[r2SCAN0] GeSi₈As₇ in P2/m, monoclinic: volume = 24.1 Å³ per atom
[DFT (r2SCAN)] NaLi₁₁Ag₆BiSb₅ in P-4m2, tetragonal: mass per unit volume = 5.81 g/cm^3, energy relative to the most stable decomposition products = 17 meV/atom, cohesive energy (E_coh) = 2.59 eV atom⁻¹
[DFT-LDA] LiCaZn₁₂ in Fm-3c, cubic: net spin moment = 0.00 μB/atom
[RPBE against the same mixture relaxed again] Ga₂Ge₃O₉ in Cm, monoclinic, compare: mixture: energy above the competing-phase mixture (RPBE) = 16 meV/atom